Simulation summary

r2SCAN gives tetragonal RbAu4In2 [#140] an Im ε_inter at ħω = 0.5 eV of 103, an Im ε_inter at ħω = 0.75 eV of 41, an Im ε_inter at ħω = 1 eV of 20, an Im ε_inter at ħω = 1.25 eV of 13, an Im ε_inter at ħω = 1.5 eV of 11 and an Im ε_inter at ħω = 2 eV of 12.
r2SCAN+rVV10 predicts that monoclinic CoNSe [#12] has a computed energy gap of 0.00 eV.